## tetragonal CdZnGeSe₄ in I4̄
optB88-vdW results
calculated minimum direct energy gap: 0.832 eV

## HfGeO4 in Pmn21, on the lattice of HfZrO4
HSE06 results
calculated minimum direct energy gap: 2.830 eV

## rhombohedral MgCdHg₃S₅ in R3m, under biaxial strain of -3% in the (101̄0) plane
PBEsol results
mean atomic volume: 24.0 Å³/atom

## monoclinic Hf₂HgI₂Br₂ in C2/m
r2SCAN results
calculated E_gap: 0.90 eV

## monoclinic BaBeSiO₄ in Cm
HSE06 results
unit cell dimension a: 8.808 Å
unit-cell edge length b: 5.236 Å
c: 5.032 Å
mass density: 4.141 g cm⁻³
average nearest-neighbor distance: 1.769 Å
∠(a, c) of the conventional cell: 124.5 degrees

## hexagonal LuAuGe in P6₃mc, uniaxially strained by -2% along [11̄00]
HSE06 results
density of electronic states g(E) within roughly 0.2 eV on either side of the Fermi level: 0.104 states/eV per atom

## monoclinic Sr₄CdHgAs₄ in Cm, under biaxial strain of +0.5% in the (001) plane
HSE06 results
distance from cadmium to the furthest atom in its first coordination sphere: 2.889 Å
relative change in the (001) interplanar spacing: -0.495 %

## MnAlSn in Pnma, +0.8% biaxial strain in the (001) plane
PET-OMat-S (machine-learned potential) results
mean atomic volume: 15.9 Å³/atom